[HISS] cubic ScCo2Sn in Fm-3m, #225, pressure: 5 GPa: net moment = 0.79 μB/atom; vs experimental value: ScCo2Sn (Fm-3m) at ambient pressure: saturation moment per atom 0.255 μB (at 4.2 or 5 K)
[LDA] chalcopyrite CdGeAs2 in I-42d, at 2 GPa: lowest optical phonon at the zone centre (negative if imaginary) = 38.57 cm⁻¹
[HSE06] tetragonal LaZnAl3 in I-4m2, #119: volume = 20.8 Å³/atom
[r2SCAN] monoclinic Ge3PbC4 in Pm, #6: density of states within about 0.2 eV of the Fermi level = 0.197 states/eV per atom
[HISS] hexagonal AuAg5 in P-62m, #189: density of states within about 0.2 eV of the Fermi level = 0.228 states/eV per atom
[r2SCAN+D3(BJ)] trigonal Al2GaP3Ge3S3 in P31m, #157: hole mass (harmonic mean over directions) = 0.429 m_e, highest zone-centre vibration of the computed cell = 441.5 cm⁻¹, energy of mixing from AlPGeS and GaPGeS in the P3m1 structure = -3.030 meV/atom
[rev-vdW-DF2] monoclinic Ba3SrPb2S8 in C2, #5: theoretical band gap = 1.41 eV
[r2SCAN] GaBAs2 in R3m, at 2.5 GPa: lowest optical phonon at the zone centre (negative if imaginary) = 86.84 cm⁻¹
[PBEsol] rhombohedral LaPtCu2 in R3m, #160: density of states within about 0.2 eV of the Fermi level = 0.462 states/eV per atom, mean Fermi velocity = 4.331 10⁵ m/s, shear modulus (Hill average) = 34.28 GPa, Young's modulus (Hill average) = 92.01 GPa, elastic constant C11 = 161.1 GPa, elastic constant C12 = 72.92 GPa
[r2SCAN] Ga2Al3As5 in Imm2: bulk modulus = 75 GPa
[rMS-RPBEl] trigonal Ti2MoAlC2 in P3m1, #156 (remark: doubtful: it includes the strain energy of another functional's geometry): energy of formation = -0.62 eV/atom
[PBEsol] tetragonal Li2HgBr4 in P-42m, #111: static permittivity = 7.3
[MS-B86bl] orthorhombic InGa2AlSb4 in Amm2, #38, -3% (100) biaxial strain: theoretical smallest direct gap = 0.232 eV
[HSE06] hexagonal Pt2Ge in P6_3/mmc, #194, at the lattice parameters of Ni2Ge: density of states within about 0.2 eV of the Fermi level = 0.303 states/eV per atom
[PBEsol] BaAl2Te4 in Cccm: transverse speed of sound in a polycrystal = 1.744 km/s, elastic Debye temperature = 177.7 K
[HSE06] MgSbS2I in C2/m: theoretical band gap = 1.96 eV
[HSE06] orthorhombic FrCs3Cl4 in Cmmm, #65: volume = 44.4 Å³/atom
[r2SCAN] monoclinic Al2Se3 (dialuminum triselenide) in Cc, #9, -1% (001) biaxial strain: lattice constant a = 11.70 Å, lattice constant b = 6.708 Å, lattice constant c = 7.394 Å, density = 3.874 g/cm³, mean distance to the nearest neighbour = 2.357 Å, shortest distance from Al to its first shell of neighbours = 2.308 Å; vs experimental value: unstrained Al2Se3 (monoclinic, Cc): density 3.91 g/cm³
[HISS] monoclinic AcCuF6 in C2/m, #12, pressure: 10 GPa: theoretical band gap = 5.00 eV
[PBEsol] rhombohedral Th3P4 (trithorium tetraphosphide) in R-3m, #166: density = 8.045 g/cm³, mean distance to the nearest neighbour = 2.825 Å, lattice constant a = 4.650 Å, lattice constant c = 27.12 Å, mean distance from the P site to its first shell of neighbours = 2.835 Å; vs experimental value: Th3P4 (cubic, I-43d): density 8.44 g/cm³ (298 K)
[PBEsol] Ba2Cu3AgO4 in C2/m: mean electron mass = 0.36 m_e
[optB88-vdW] cubic IrIn2 in Fm-3m, #225: theoretical band gap = 0.00 eV
[r2SCAN+D3(BJ)-ATM] trigonal NaPdO6Br in P312, #149: static permittivity = 8.9
[r2SCAN] tetragonal Si4C3Ge in I-42m, #121, [110] axis strained by +1%, remaining dimensions unchanged: energy relative to the unstrained cell = 1.438 meV/atom, uniaxial stress, positive in tension = 3.724 GPa